First-principles data

Q: What does DFT (r2SCAN) give for an O atom (bonded to 2 In and 2 Zn; 3.24 Å from the defect) at an O vacancy (charge +2; the missing O was bonded to 3 In; nearest metals In at 2.1 Å, In at 2.3 Å, In at 2.4 Å, In at 3.0 Å and In at 3.2 Å) in amorphous oxide with a metal composition of In:Ga:Zn = 5:1:6 (remark: such values missed their lab check; a learned potential made the glass)?
A: The ¹⁷O quadrupolar coupling constant C_Q is -2.05 MHz and the EFG asymmetry parameter η is 0.77.

Task: estimate the DFT (r2SCAN) result for an O atom (bonded to 4 In; to 3 In and 1 Ga without the defect; 2.48 Å from the defect) at an O vacancy holding one H (charge +1; as H on metal; the missing O was bonded to 4 In; nearest metals In at 2.2 Å, In at 2.3 Å, In at 2.3 Å, In at 2.4 Å and In at 3.6 Å) in amorphous ternary oxide containing indium and gallium in a mole ratio of 3 to 1 (remark: such values missed their lab check; a learned potential made the glass).
Answer: ¹⁷O quadrupolar coupling constant C_Q 2.77 MHz and EFG asymmetry parameter η 0.82

Task: estimate the LAK on r2SCAN geometries result for an O atom (bonded to 2 Ga and 1 Zn; 2.59 Å from the defect) at an O vacancy (charge 0; the missing O was bonded to 2 Ga and 1 Zn; nearest metals Ga at 1.4 Å, Zn at 1.8 Å, Ga at 2.0 Å, Zn at 3.1 Å and Zn at 3.2 Å) in amorphous ternary oxide containing gallium and zinc in a mole ratio of 1 to 1 (remark: such values missed their lab check; a learned potential made the glass).
Answer: ¹⁷O quadrupolar coupling constant C_Q 4.47 MHz

Task: estimate the LAK on r2SCAN geometries result for an O atom (bonded to 4 In at 2.07 to 2.34 Å) in amorphous In-Ga-Zn oxide (In:Ga:Zn = 10:1:1) (defect-free, quenched sample 7) (remark: such values missed their lab check; a learned potential made the glass).
Answer: ¹⁷O quadrupolar coupling constant C_Q -2.61 MHz

Q: What does DFT (r2SCAN) give for an O atom (bonded to 2 In and 2 Ga; 2.53 Å from the defect) at an O vacancy (charge +2; the missing O was bonded to 2 In and 1 Ga; nearest metals In at 2.0 Å, Ga at 2.1 Å, Ga at 2.5 Å, In at 2.7 Å and Ga at 3.3 Å) in melt-quenched amorphous InGaZnO4 (quench rate 3 K/ps) (remark: such values missed their lab check; a learned potential made the glass)?
A: The ¹⁷O quadrupolar coupling constant C_Q is -2.37 MHz and the EFG asymmetry parameter η is 0.19.

Q: What does HSE06 on r2SCAN geometries give for an O atom (bonded to 2 Ga and 1 Zn; 3.31 Å from the defect) at an O vacancy (charge 0; the missing O was bonded to 1 Ga and 3 Zn; nearest metals Zn at 1.5 Å, Ga at 2.2 Å, Zn at 2.4 Å, Zn at 2.6 Å and Ga at 3.1 Å) in amorphous oxide with a metal composition of In:Ga:Zn = 1:3:6 (remark: such values missed their lab check; a learned potential made the glass; it may ionize in a larger cell)?
A: The ¹⁷O quadrupolar coupling constant C_Q is 3.07 MHz.

Q: What does r2SCAN with semicore states give for an O atom (bonded to 2 In and 1 Ga at 1.85 to 2.09 Å) in amorphous ternary oxide containing indium and gallium in a mole ratio of 1 to 1 (defect-free, quenched sample 5) (remark: such values missed their lab check; a learned potential made the glass)?
A: The ¹⁷O quadrupolar coupling constant C_Q is 5.88 MHz.

Task: estimate the LAK on r2SCAN geometries result for an O atom (bonded to 3 Ga at 1.83 to 1.94 Å) in amorphous ternary oxide containing indium and gallium in a mole ratio of 1 to 2 (defect-free, quenched sample 6) (remark: such values missed their lab check; a learned potential made the glass).
Answer: ¹⁷O quadrupolar coupling constant C_Q 6.03 MHz